Pd7Mo (Fmmm), point defect Zn_Pd (next to 2 Mo and 10 Pd), 1 out of 28 | DFT-HSE06 | D(E) averaged from about 0.4 eV below to about 0.4 eV above E_F 0.609 states/eV per atom
Nb2Rh9Zn (P4/mmm) | v2-sregTM | D(E) averaged from about 0.4 eV below to about 0.4 eV above E_F 0.826 states/eV per atom